With rev-vdW-DF2, we obtain for the Al/Ni-terminated (110) face of NiAl with one molybdenum atom substituted at a top-layer aluminum site a height of Mo above the clean surface's top atoms of 0.00 Å, a displacement of Mo from the lattice site of 0.00 Å, a distance from Mo to the nearest Ni of 2.50 Å, a distance from Mo to the nearest Al of 2.85 Å, a Bader charge of Mo of 0.37 e and a largest displacement of a host atom of 0.07 Å.
Calculations on a single Mo-for-Ir substitution 4.4 Å under the mixed Al–Ir termination of IrAl(110) with rev-vdW-DF2 yield a height of Mo above the clean surface's top atoms of -4.38 Å, a displacement of Mo from the lattice site of 0.05 Å, a distance from Mo to the nearest Al of 2.60 Å, a distance from Mo to the nearest Ir of 3.01 Å, a Bader charge of Mo of -1.19 e and a largest displacement of a host atom of 0.07 Å.
With rev-vdW-DF2, we obtain for a single Mo_Si defect 0.4 Å beneath the Si-terminated ZrSi$_2$(021) surface (axes c < a < b, Mo relaxes off the site) (remark: a host atom moved far off its site) a height of Mo above the clean surface's top atoms of -2.10 Å, a displacement of Mo from the lattice site of 1.70 Å, a distance from Mo to the nearest Si of 2.38 Å, a distance from Mo to the nearest Zr of 2.79 Å, a Bader charge of Mo of -0.42 e and a largest displacement of a host atom of 1.43 Å.
With rev-vdW-DF2, we obtain for a substitutional Mo atom in the top layer of Rh(111) a height of Mo above the clean surface's top atoms of -0.06 Å, a displacement of Mo from the lattice site of 0.06 Å, a distance from Mo to the nearest Rh of 2.58 Å, a Bader charge of Mo of 0.90 e and a largest displacement of a host atom of 0.04 Å.
With rev-vdW-DF2, we obtain for Mo in place of one Si atom in the top plane of the Si-terminated MnP-type RhSi(011) surface (lattice parameters b < a < c) (remark: magnetic, but relaxed without spin) a height of Mo above the clean surface's top atoms of 0.44 Å, a displacement of Mo from the lattice site of 0.47 Å, a distance from Mo to the nearest Rh of 2.49 Å, a distance from Mo to the nearest Si of 2.66 Å, a Bader charge of Mo of 0.65 e and a largest displacement of a host atom of 0.12 Å.
Calculations on Mo substituting for one Pd atom at a depth of 1.9 Å in Pd(100) with rev-vdW-DF2 yield a height of Mo above the clean surface's top atoms of -1.89 Å, a displacement of Mo from the lattice site of 0.05 Å, a distance from Mo to the nearest Pd of 2.69 Å, a Bader charge of Mo of 1.11 e and a largest displacement of a host atom of 0.05 Å.
Calculations on Mo in place of one Ti atom 2.2 Å below the TiN(100) surface with rev-vdW-DF2 yield a height of Mo above the clean surface's top atoms of -2.13 Å, a displacement of Mo from the lattice site of 0.07 Å, a distance from Mo to the nearest N of 2.15 Å, a Bader charge of Mo of 1.29 e and a largest displacement of a host atom of 0.13 Å.
Calculations on Mo in place of one Nb atom 4.6 Å below the Nb(110) surface with rev-vdW-DF2 yield a height of Mo above the clean surface's top atoms of -4.61 Å, a displacement of Mo from the lattice site of 0.03 Å, a distance from Mo to the nearest Nb of 2.78 Å, a Bader charge of Mo of -0.59 e and a largest displacement of a host atom of 0.07 Å.
Calculations on a single Mo-for-Co substitution 2.1 Å under the mixed Al–Co termination of CoAl(110) with rev-vdW-DF2 yield a height of Mo above the clean surface's top atoms of -1.68 Å, a displacement of Mo from the lattice site of 0.46 Å, a distance from Mo to the nearest Co of 2.38 Å, a distance from Mo to the nearest Al of 2.61 Å, a Bader charge of Mo of -0.75 e and a largest displacement of a host atom of 0.47 Å.
With rev-vdW-DF2, we obtain for a single Mo-for-Si substitution 3.8 Å under the mixed Co–Si termination of CoSi$_2$(110) a height of Mo above the clean surface's top atoms of -3.74 Å, a displacement of Mo from the lattice site of 0.06 Å, a distance from Mo to the nearest Co of 2.32 Å, a distance from Mo to the nearest Si of 2.69 Å, a Bader charge of Mo of 0.68 e and a largest displacement of a host atom of 0.09 Å.
With rev-vdW-DF2, we obtain for Mo in place of one Al atom 5.4 Å below the Al-terminated Al3Ti(110) surface a height of Mo above the clean surface's top atoms of -5.33 Å, a displacement of Mo from the lattice site of 0.03 Å, a distance from Mo to the nearest Al of 2.72 Å, a distance from Mo to the nearest Ti of 2.81 Å, a Bader charge of Mo of -1.45 e and a largest displacement of a host atom of 0.06 Å.
With rev-vdW-DF2, we obtain for Mo in place of one Cu atom 1.0 Å below the Al-terminated θ-CuAl2(001) surface a height of Mo above the clean surface's top atoms of -0.83 Å, a displacement of Mo from the lattice site of 0.14 Å, a distance from Mo to the nearest Al of 2.56 Å, a distance from Mo to the nearest Cu of 2.65 Å, a Bader charge of Mo of -2.41 e and a largest displacement of a host atom of 0.52 Å.
With rev-vdW-DF2, we obtain for Mo substituting for one Ru atom at a depth of 2.1 Å in Ru(0001) a height of Mo above the clean surface's top atoms of -2.01 Å, a displacement of Mo from the lattice site of 0.04 Å, a distance from Mo to the nearest Ru of 2.58 Å, a Bader charge of Mo of 0.82 e and a largest displacement of a host atom of 0.03 Å.
With rev-vdW-DF2, we obtain for the Si-terminated (112) slab of tetragonal MoSi$_2$ with Mo substituted at one Si site 0.5 Å below the surface (remark: metastable, as a structure with a displaced host atom lies lower) a height of Mo above the clean surface's top atoms of 0.03 Å, a displacement of Mo from the lattice site of 0.57 Å, a distance from Mo to the nearest Si of 2.45 Å, a distance from Mo to the nearest Mo of 2.63 Å, a Bader charge of Mo of 0.17 e and a largest displacement of a host atom of 0.54 Å.
Calculations on the Mo_Ir defect 0.8 Å beneath the Si-terminated (011) surface of IrSi (lattice parameters b < a < c) with rev-vdW-DF2 yield a height of Mo above the clean surface's top atoms of -0.86 Å, a displacement of Mo from the lattice site of 0.21 Å, a distance from Mo to the nearest Si of 2.47 Å, a distance from Mo to the nearest Ir of 2.67 Å, a Bader charge of Mo of 0.53 e and a largest displacement of a host atom of 0.34 Å.
Calculations on a single Mo-for-Al substitution 2.5 Å under the mixed Al–Sc termination of Al$_3$Sc(111) with rev-vdW-DF2 yield a height of Mo above the clean surface's top atoms of -2.51 Å, a displacement of Mo from the lattice site of 0.01 Å, a distance from Mo to the nearest Sc of 2.81 Å, a distance from Mo to the nearest Al of 2.82 Å, a Bader charge of Mo of -1.12 e and a largest displacement of a host atom of 0.14 Å.
With rev-vdW-DF2, we obtain for a single Mo-for-Si substitution 3.5 Å beneath the terminating Ni layer of δ-Ni$_2$Si(100) (lattice parameters b < a < c) (remark: metastable, as a structure with a displaced host atom lies lower) a height of Mo above the clean surface's top atoms of -3.71 Å, a displacement of Mo from the lattice site of 0.20 Å, a distance from Mo to the nearest Ni of 2.41 Å, a Bader charge of Mo of 0.69 e and a largest displacement of a host atom of 0.30 Å.
Calculations on Mo substituting for one Si atom 2.1 Å beneath the Ru/Si-terminated (110) surface of CsCl-type RuSi with rev-vdW-DF2 yield a height of Mo above the clean surface's top atoms of -1.96 Å, a displacement of Mo from the lattice site of 0.14 Å, a distance from Mo to the nearest Ru of 2.44 Å, a distance from Mo to the nearest Si of 2.85 Å, a Bader charge of Mo of 0.90 e and a largest displacement of a host atom of 0.13 Å.
With rev-vdW-DF2, we obtain for a substitutional Mo atom in the top layer of Ti(0001) (remark: magnetic, but relaxed without spin) a height of Mo above the clean surface's top atoms of -0.50 Å, a displacement of Mo from the lattice site of 0.50 Å, a distance from Mo to the nearest Ti of 2.51 Å, a Bader charge of Mo of -1.58 e and a largest displacement of a host atom of 0.17 Å.
Calculations on a single Mo_Ir defect on a site 4.6 Å under the stepped (211) surface of Ir with rev-vdW-DF2 yield a height of Mo above the clean surface's top atoms of -4.59 Å, a displacement of Mo from the lattice site of 0.01 Å, a distance from Mo to the nearest Ir of 2.70 Å, a Bader charge of Mo of 1.07 e and a largest displacement of a host atom of 0.03 Å.
Calculations on a single Mo-for-Ni substitution 5.0 Å under the mixed Ni–Si termination of NiSi(010) (lattice parameters b < a < c) with rev-vdW-DF2 yield a height of Mo above the clean surface's top atoms of -4.90 Å, a displacement of Mo from the lattice site of 0.18 Å, a distance from Mo to the nearest Si of 2.37 Å, a distance from Mo to the nearest Ni of 2.68 Å, a Bader charge of Mo of 0.04 e and a largest displacement of a host atom of 0.21 Å.
With rev-vdW-DF2, we obtain for a substitutional Mo atom in the top layer of Cu(100) (remark: magnetic, but relaxed without spin) a height of Mo above the clean surface's top atoms of 0.11 Å, a displacement of Mo from the lattice site of 0.11 Å, a distance from Mo to the nearest Cu of 2.57 Å, a Bader charge of Mo of 0.42 e and a largest displacement of a host atom of 0.06 Å.